crystal  case  method  remark  binding energy of occupied level 37 counted down from the HOMO, degenerate levels counted once [eV]  binding energy of occupied level 38 counted down from the HOMO, degenerate levels counted once [eV]
gaseous Ni(allyl)(hfac)  name: (allyl)(hexafluoroacetylacetonato)nickel  G0W0@ωB97X-D3(BJ)//ωB97X-D3(BJ)  not checked against measurements  38.2  41.0